At the DFT (PBEsol) level, the band of the antisymmetric Si-O stretch of O bonded to two Si (one mode per cell) at the reacting site after the step O-H* + SiMe3(OEt) → O-SiMe2(OEt)* + CH4 on SiO₂ (amorphous, surface OH: 4.1 nm⁻²) (1.5 nm² surface cell) (remark: not checked against measurements; one small patch, and a learned potential made the glass; the product may have lower forms) shows an IR intensity per cell with the field normal to the surface of 240 km/mol.